{"compound": "CdHg3S3Te", "space_group": "R3m", "method": "LDA", "formation energy [eV/atom]": -0.30}
{"compound": "Ca3BeN2O", "space_group": "P4/mmm", "method": "MACE-MPA-0 (machine-learned potential)", "lowest optical phonon at the zone centre (negative if imaginary) [cm⁻¹]": 125.6}
{"compound": "Y4Si5Ge", "space_group": "C2/m", "system": "uniaxial strain ε = -1% along [001]", "method": "MACE-MPA-0 (machine-learned potential)", "energy relative to the unstrained cell [meV/atom]": 0.731, "uniaxial stress, positive in tension [GPa]": -1.150}
{"compound": "CP2OSe2", "space_group": "P212121", "method": "r²SCAN+D3(BJ)", "density [g/cm³]": 2.944, "mean distance to the nearest neighbour [Å]": 1.741, "lattice constant c [Å]": 14.31, "mean distance from the P site to its first shell of neighbours [Å]": 1.986}
{"compound": "MnFeAu4Pd3", "space_group": "P-1", "system": "P-1 order with 67% unlike pairs", "method": "PET-OMat-S (machine-learned potential)", "formation energy [eV/atom]": -0.13}
{"compound": "BaCaSbH", "space_group": "P63mc", "method": "PBEsol", "bulk modulus [GPa]": 28}
{"compound": "In7P3As3Sb", "space_group": "Imm2", "system": "+1.12% [100]/[001] shear strain", "method": "PBEsol", "energy relative to the unstrained cell [meV/atom]": 0.382, "shear stress [GPa]": 0.395}
{"compound": "CrAl", "space_group": "Fd-3m", "system": "(110)-plane biaxial strain: +3%", "method": "PBEsol+DMFT", "largest lasting moment of a d shell in the paramagnet [μB]": 0.166, "largest instantaneous moment of a d shell [μB]": 2.013, "mass enhancement of the quasiparticles": 1.312}
{"compound": "Sc5Au3", "space_group": "P4/mmm", "method": "MACE-MPA-0 (machine-learned potential)", "shear modulus (Hill average) [GPa]": 27.83, "Young's modulus (Hill average) [GPa]": 71.56, "elastic constant C11 [GPa]": 102.2, "elastic constant C12 [GPa]": 50.17, "elastic constant C13 [GPa]": 45.16, "elastic constant C33 [GPa]": 53.10}
{"compound": "Zr2Ta3NbN2", "space_group": "P4mm", "system": "+0.8% biaxial strain in the (001) plane", "method": "PET-OMat-S (machine-learned potential)", "volume [Å³/atom]": 15.7}
{"compound": "Cd4SnO5", "space_group": "R3m", "system": "under 8 GPa", "method": "PBEsol", "density of states within about 0.2 eV of the Fermi level [states/eV per atom]": 0.115}
{"compound": "Fe4Rh5Zn", "space_group": "P4/mmm", "method": "MACE-MPA-0 (machine-learned potential)", "remark": "without LO-TO splitting", "highest zone-center phonon [cm-1]": 236}